[v2-sregTM] L12 LaPd3 [Pm-3m, #221]: density of states N(E) averaged over approximately E_F ± 0.4 eV = 0.271 states/eV per atom
[TPSS] ZrCrN2 [P-6]: density of states N(E) averaged over approximately E_F ± 0.4 eV = 0.482 states/eV per atom
[SG4] Y6CAs2S3 [C2/m, #12]: density of states N(E) averaged over approximately E_F ± 0.4 eV = 0.252 states/eV per atom
[AM05] Ag3Cd2BiO6 [C2/m]: density of states N(E) averaged over approximately E_F ± 0.4 eV = 0.242 states/eV per atom
[r2SCAN] Co3Pb2Al [I4/mmm]: density of states N(E) averaged over approximately E_F ± 0.4 eV = 0.412 states/eV per atom, spin polarization around the Fermi energy = -11.82 %, largest local spin magnetic moment μ_spin = 0.998 μ_B
[vdW-DF-C09] Y-Ni-Al-Tl compound Y2Ni6AlTl3 [C2/m, #12], (100) biaxial strain, ε = +2%: density of states N(E) averaged over approximately E_F ± 0.4 eV = 0.883 states/eV per atom
[r2SCAN] Hf2V6SiGe3 [C2]: density of states N(E) averaged over approximately E_F ± 0.4 eV = 0.815 states/eV per atom
[r2SCAN] Ti-Mn-V-Mo compound TiMnV4Mo2 [Pmmn, #59]: density of states N(E) averaged over approximately E_F ± 0.4 eV = 1.020 states/eV per atom
[PBEsol] Cu-Co-Al compound CuCo2Al3 [I4/mmm, #139], [100]–[001] shear strain: +6.75%: density of states N(E) averaged over approximately E_F ± 0.4 eV = 0.508 states/eV per atom, E_strain = 22.66 meV/atom, shear component of the stress tensor = 9.115 GPa
[BEEF-vdW] MgNi6As4 (magnesium nickel arsenide) [P-6m2, #187]: density of states N(E) averaged over approximately E_F ± 0.4 eV = 0.607 states/eV per atom
[r²SCAN+D3(BJ)] ordered Ti0.8Zr0.2Se2 [P-3m1, #164]: density of states N(E) averaged over approximately E_F ± 0.4 eV = 0.279 states/eV per atom
[BEEF-vdW] TiPdGe [Pnma] (remark: doubtful: the average over energy may be far from the value at the Fermi level itself, and can even change the other way): density of states N(E) averaged over approximately E_F ± 0.4 eV = 0.501 states/eV per atom
[rMS-RPBEl] In2Al4N3As3 [P3m1, #156], [0001]–[1-100] shear strain: +3%: density of states N(E) averaged over approximately E_F ± 0.4 eV = 0.081 states/eV per atom
[HSE06] Ba3Nb2TiO9 (barium niobium titanium oxide) [P-3m1, #164], at a pressure of 20 GPa: density of states N(E) averaged over approximately E_F ± 0.4 eV = 0.182 states/eV per atom
[HSE06] Mo3VSe3Te5 [P3m1], at 1.5 GPa: density of states N(E) averaged over approximately E_F ± 0.4 eV = 0.057 states/eV per atom, spin polarization around the Fermi energy = 24.63 %, largest local spin magnetic moment μ_spin = 1.366 μ_B
[WC] Mo3WTi2C6 (molybdenum tungsten titanium carbide) [P-3m1, #164]: density of states N(E) averaged over approximately E_F ± 0.4 eV = 0.463 states/eV per atom
[r2SCAN] Mg-Cd-Y-Zn compound MgCdY6Zn4 [P4/mmm, #123]: density of states N(E) averaged over approximately E_F ± 0.4 eV = 0.780 states/eV per atom, arithmetic mean of the Voigt and Reuss shear moduli = 32.78 GPa, isotropic Young's modulus in the Voigt–Reuss–Hill (VRH) scheme = 82.96 GPa, c11 = 92.26 GPa, c12 = 38.38 GPa, c13 = 48.74 GPa
[LDA] ordered Sn0.5Ge0.5Pb2 [P3m1, #156]: density of states N(E) averaged over approximately E_F ± 0.4 eV = 0.232 states/eV per atom
[HISS] Ca4Ni4Si3Ge [R3, #146]: density of states N(E) averaged over approximately E_F ± 0.4 eV = 0.220 states/eV per atom
[WC] BaSrCdLaTe4 [Imma, #74], Imma ordering, 100% unlike pairs: density of states N(E) averaged over approximately E_F ± 0.4 eV = 0.556 states/eV per atom
[HSE06] Y3Sc2SiTe5 [C2/m, #12], +1.6% biaxial (010) strain at constant perpendicular cell length: density of states N(E) averaged over approximately E_F ± 0.4 eV = 0.269 states/eV per atom, E_strain = 6.345 meV/atom, average in-plane stress (tensile positive) = 2.061 GPa
[r2SCAN] Pd-Cu-Al compound PdCu6Al7 [P2/m, #10]: density of states N(E) averaged over approximately E_F ± 0.4 eV = 0.206 states/eV per atom
[HSE12] Nb-W-Co compound NbW3Co8 [P-4m2, #115]: density of states N(E) averaged over approximately E_F ± 0.4 eV = 0.321 states/eV per atom, spin polarization around the Fermi energy = -9.95 %, largest local spin magnetic moment μ_spin = 2.287 μ_B
[GFN1-xTB (tight binding)] NbMoSe4 (niobium molybdenum selenide) [R3m, #160], at a pressure of 4 GPa: density of states N(E) averaged over approximately E_F ± 0.4 eV = 0.533 states/eV per atom